Simulation summary

splitting of Mo(CO)₆* into co-products Mo(CO)₅* and CO* on the (110) face of molybdenum / r²SCAN+rVV10//rev-vdW-DF2 (remark: this method puts whole depositions too far uphill) / reaction energy relative to isolated adsorbed species, without coadsorbate interactions -1.36 eV
sodium chloride in Fm3̄m, brittle cleavage parallel to the (211) crystallographic plane, cleaved between atomic layers 1.14 Å apart, each surface terminated by both Na and Cl / r²SCAN (remark: on a k-mesh that may miss the band edges) / calculated energy gap Eg with the separation across the cleavage plane rigidly increased by 0.15 Å 5.95 eV / calculated energy gap Eg with the separation across the cleavage plane rigidly increased by 0.3 Å 5.83 eV / calculated energy gap Eg with the separation across the cleavage plane rigidly increased by 0.45 Å 5.66 eV / calculated energy gap Eg with the separation across the cleavage plane rigidly increased by 0.6 Å 5.48 eV / calculated energy gap Eg with the separation across the cleavage plane rigidly increased by 0.8 Å 5.22 eV / calculated energy gap Eg with the separation across the cleavage plane rigidly increased by 0.85 Å 5.15 eV
wurtzite gallium nitride in P6₃mc, V_Ga-Hᵢ associate, charge -2, atom: Ga with 4 N at 1.86 to 2.00 Å, 3.1 Å from the defect / HSE06 ΔSCF on r²SCAN geometries (remark: such values missed their lab check, which had only other elements) / ΔBE(Ga 2p) vs. defect-free bulk -1.13 eV
O_i in a-InGaZnO₄, at a site where it rests at charge 0 as a peroxide ion, with O bonded to Zn at 2.05 Å, Ga at 2.07 Å, and O bonded to Ga at 1.95 Å, Zn at 2.10 Å, In at 2.28 Å / DD-PBE0 (remark: a learned potential made the glass; not checked against measurements, and a related check on crystals missed; one site in one model) / (0/2-) transition level below the conduction band 1.55 eV / (0/2-) transition level above the valence band 1.75 eV
bare Co(0001), ordered monolayer of the alkyne C6H10 (R-C≡CH → RCC* + ½ H2, R = butyl), 3.81 molecules per nm², 1 per cell / rev-vdW-DF2 (remark: this kind of calculation missed its lab check; such tilts were far too large) / tail tilt angle θ from the surface normal 53 °
beta-silicon nitride in P6₃/m, O_N-P_Si associate, charge -1, spin 1/2, on the N site with 3 Si at a mean 1.73 Å, about C1 symmetry, nucleus: Si with 4 N at 1.73 to 1.76 Å, 2.99 Å from the atom with the most spin / DD-PBE0 on HSE06 geometries (remark: this charge is never the stable one) / ∫(ρ↑ − ρ↓) dV over the atom's Voronoi cell 0.008 electrons
surface reaction CH₂NH_ads → CH₂_ads + NH_ads on RuAl(100), Al termination / RPBE//rev-vdW-DF2 (remark: not checked against measurements) / reaction energy relative to isolated adsorbed species, without coadsorbate interactions 0.23 eV
adsorbate cyclo[CH₂CH₂CH₂CHCHCH] on a TiN(100) slab with N and Ti both in the terminating layer / optB88-vdW//rev-vdW-DF2 (remark: the same calculation in rev-vdW-DF2 missed its lab check) / ΔE_form (ref. CH₄(g) and H₂(g)) 4.72 eV
3 atomic planes of Ta-terminated cubic (rock-salt) TaN(111) sandwiched between two fcc Rh(111) electrodes, bottom-to-top order, 4:3:4 commensurate interface supercell (surface cells per layer), max. strain 0.1%, layer-to-layer twist of close-packed rows 30°, then 30°, top electrode twinned with respect to the bottom one / GGA-PBEsol (remark: the same calculation in r2SCAN missed its lab check; an idealized interface) / work of adhesion between the TaN and the upper Rh 6.14 J m⁻²
InP in F-43m, under a constant hydrostatic pressure of 4 GPa, in tension along [100], other stresses relaxed, stress and strain counted from the hydrostatic state / r²SCAN / strain enthalpy at 1% tensile strain 0.5 meV/atom / strain enthalpy at 2.5% tensile strain 2.9 meV/atom / strain enthalpy at 5% tensile strain 12.0 meV/atom / strain enthalpy at 7.5% tensile strain 27.7 meV/atom / strain enthalpy at 10% tensile strain 50.4 meV/atom / strain enthalpy at 12.5% tensile strain 80.3 meV/atom
adsorption system of Ge₂H₆ on hydroxylated Al₂O₃(0001) (α phase), 15.3 bridging OH nm^-2, molecularly adsorbed at 0.73 per nm² / RPBE-D3//r²SCAN+rVV10 (remark: not checked against measurements) / adsorption energy (negative if bound) -0.45 eV
interstitial H in amorphous In-Ga oxide (In:Ga = 3:1), 180-atom sample no. 4 / DD-PBE0 (remark: a learned potential made the glass; not checked against measurements) / (+1/-1) transition level below the conduction band minimum (most stable site for each charge state, hydride only for charge -1) -0.78 eV / trap depth below EC of the (+1/-1) level, with the energetically preferred site taken for each charge -0.60 eV
nickel monoaluminide in Pm3̄m, Arᵢ, in equilibrium with argon at 1 bar, assuming no compound precipitates / RPBE on rescaled r²SCAN geometries (remark: not checked against measurements; the small cell strains the interstitial, raising its energy) / log₁₀ ceq (dissolved Ar atoms per host atom, T = 100 °C) -159.1 / log₁₀ ceq (dissolved Ar atoms per host atom, T = 400 °C) -91.0 / log₁₀ ceq (dissolved Ar atoms per host atom, T = 800 °C) -59.4
bare Cu(111) surface versus a methylated amorphous SiO₂ surface used to model SiOCH, with 2.8 Si-CH₃ and 1.4 OH per nm², initial uptake of bis(ethylcyclopentadienyl)ruthenium after the inhibitor benzotriazole (100 Pa; a layer with a one-molecule gap in each cell wherever it stays), 10 Pa precursor partial pressure / transition-state theory on r²SCAN+rVV10 (no better than guessing on published processes) (remark: this method missed its lab check on sticking probabilities; first steps on ideal surfaces, not a film's selectivity; one patch of a glass that a learned potential made; the limits are for a further step that takes 1 s or no time; the slab may have a lower form; this approach missed its lab check on selectivity; uptake on Cu(111) may be too high; uptake on SiOCH may be too high) / lower bound on log10(r_uptake on Cu(111) / r_uptake on SiOCH) at 150 °C -8.1 / upper bound for the uptake rate on Cu(111) relative to that on SiOCH, as log10, at 150 °C -4.1
shorted PbTiO₃-based FeCAP (P4mm phase, (001) orientation) with Pt(001) electrodes, 17 cation planes thick, ending in TiO2, fcc Pt strained to fit the film, abrupt single-domain model, with Hf in place of all the outermost cations at its top interface, at the bottom electrode / RPBE on r²SCAN+rVV10 geometries (remark: the same calculation in r2SCAN+rVV10 missed its lab check; includes any change in the interface's bonding) / change in electron Schottky barrier height on polarization reversal (P away from minus toward the electrode) 0.56 eV
amorphous In-Zn oxide (In:Zn = 1:1), In atom (bonded to 6 O at 2.13 to 2.37 Å), defect-free, quenched sample 3 / r²SCAN with semicore states (remark: such values missed their lab check, which had only other elements; a learned potential made the glass) / nuclear quadrupole interaction constant C_Q(¹¹⁵In) 242 MHz
gaseous B(NMe2)2⁻, singlet, anion of: bis(dimethylamido)boron / ωB97X-D3(BJ) (remark: the ion is at best metastable) / stockholder (Hirshfeld) charge on B -0.34 e / Hirshfeld partial charge on each N(CH3)2 ligand -0.33 e
reaction Rh(MeCp)(chd)(g) + 24 HCOOH(g) → Rh(s) + 36 CO(g) + 39/2 H2(g) + 12 H2O(g), chd: 1,3-cyclohexadiene / ωB97M(2) with measured sublimation enthalpies (remark: the same calculation in ωB97M-V missed its lab check) / ΔH_298K for the reaction 21.67 eV
gas-phase ion-pair formation e⁻ + GaMe(NMe3) → Ga(NMe3)⁺ + CH3⁻ + e⁻ / r²SCAN-D4//ωB97X-D3(BJ) (remark: not checked against measurements) / Eth (thermochemical, 0 K) 7.40 eV
Pd₅ZnP in P4/mmm, single-crystalline, (101) top surface, I ∥ [010], specularity parameter p = 0 at all surfaces / r²SCAN + a Boltzmann size-effect model (remark: not checked against measurements; its bulk resistivity comes from a calculation that missed its lab check) / line resistivity at 295 K (5 nm CD, aspect ratio 1) 42.6 micro-ohm cm / line resistivity at 295 K (10 nm CD, aspect ratio 1) 27.6 micro-ohm cm / line resistivity at 295 K (20 nm CD, aspect ratio 1) 20.0 micro-ohm cm
isolated neutral Be–Tc diatomic system, lowest-energy state found, with respect to the isolated atoms / scalar-relativistic MP2 (remark: not checked against measurements) / pair interaction energy at an interatomic distance of 0.35 Å 1028.5 eV / pair interaction energy at an interatomic distance of 0.4 Å 723.2 eV / pair interaction energy at an interatomic distance of 0.45 Å 520.7 eV / pair interaction energy at an interatomic distance of 0.5 Å 383.8 eV / pair interaction energy at an interatomic distance of 0.6 Å 221.3 eV / pair interaction energy at an interatomic distance of 0.7 Å 133.3 eV
(100) LiF, reaction Li* + F* + Hacac(g) → Li vacancy + Li(acac)(g) + HF(g) at a top Li atom (originally bonded to 5 F), 1.18 nm² supercell / HSE06-D3(BJ)//r²SCAN+rVV10 (remark: r2SCAN+rVV10 missed its lab check on which materials etch) / overall ΔE per removed atom 3.46 eV
a Ga dangling bond (backed by three N) near the interface of Si3N4 on the polar faces of Al0.25Ga0.75N, 0.6 Å into the Al0.25Ga0.75N from interface 1, the metal face, (0001), of Al0.25Ga0.75N against Si3N4 / HSE (remark: one site in one model; a metastable level; this method failed its lab check on Si and SiC) / vertical charge transition level above the Al₀.₂₅Ga₀.₇₅N VBM (charge +1 → 0) 4.10 eV / E_rel (q: +1 → 0, after the vertical transition) 1.21 eV / vertical charge transition level above the Al₀.₂₅Ga₀.₇₅N VBM (charge 0 → +1) 1.63 eV / E_rel (q: 0 → +1, after the vertical transition) 1.26 eV / ΔQ between the relaxed geometries of charge states +1 and 0 4.5 amu^½ Å
methylated amorphous SiO2 (a model of SiOCH), with 2.8 Si-CH3 and 1.4 OH per nm², reaction O-[C4H12NSi]* + Ru(EtCp)(NC4H4) → O-Ru(NC4H4)* + [C4H12NSi]EtCp (Ru(EtCp)(NC4H4) = (ethylcyclopentadienyl)(pyrrolyl)ruthenium) at a full inhibitor layer of bis(dimethylamino)dimethylsilane (bound by SiMe2(NMe2)2 + H* → SiC4H12N* + C2H7N; 0.7 per nm²), 1.45 nm² cell, gas at 10 Pa / transition-state theory on optB88-vdW//r²SCAN+rVV10 (remark: not checked against measurements; a higher saddle may lie on the way; no saddle was found; one patch of a glass that a learned potential made; the products lie above the transition state; the slab may have a lower form; with estimated vibrations) / log10 of the site-normalized net reaction rate in s⁻¹ at 150 °C, with competing channels neglected -38.8 / log10 of the site-normalized net reaction rate in s⁻¹ at 250 °C, with competing channels neglected -30.4 / log10 of the site-normalized net reaction rate in s⁻¹ at 350 °C, with competing channels neglected -24.8